Calculated properties

Crystal; Case; Theory; Remark; Result
unsupported 7-cation-layer (010) slab cleaved from ferroelectric o-HfO2 (Pca21); polar axis c, bare; HSE06 on r²SCAN+rVV10 geometries; "not checked against measurements; the k-mesh can miss a band edge"; "surface ionization potential on the side where the vacuum level lies higher 8.16 eV; ionization energy of the surface with the lower vacuum level 7.92 eV; electron affinity (EA) at the higher-vacuum-level face 2.76 eV; EA (lower-vacuum-level face) 2.52 eV; calculated electronic band gap (counting any surface states) 5.40 eV"
freestanding (110)-oriented monoclinic ZrO2 (P21/c) thin film with a thickness of 3 cation layers; bare; one-shot HSE06 on r²SCAN+rVV10 orbitals and geometries; "not checked against measurements; the k-mesh can miss a band edge"; "surface ionization potential on the side where the vacuum level lies higher 6.27 eV; ionization energy of the surface with the lower vacuum level 6.17 eV; electron affinity (EA) at the higher-vacuum-level face 1.61 eV; EA (lower-vacuum-level face) 1.51 eV; calculated electronic band gap (counting any surface states) 4.66 eV"
unsupported 4-cation-layer (010) slab cleaved from ferroelectric o-Hf0.5Zr0.5O2 (Pca21); polar axis c, Hf and Zr in alternate planes, with 2 H2O taken up on each face per 27 Å² cell; one-shot HSE06 on r²SCAN+rVV10 orbitals and geometries; "this method missed its lab check; sensitive to the arrangement of H; the k-mesh can miss a band edge"; ionization energy from the bulk VBM averaged over both surfaces 7.75 eV
a free-standing (101) film of 3 cation layers cut from rutile (P42/mnm) TiO2; bare; r²SCAN+rVV10; "not checked against measurements; the k-mesh can miss a band edge"; "VBM depth below the mean vacuum level of the two faces 6.79 eV; electron affinity averaged over both surfaces 4.50 eV; calculated electronic band gap (counting any surface states) 2.29 eV"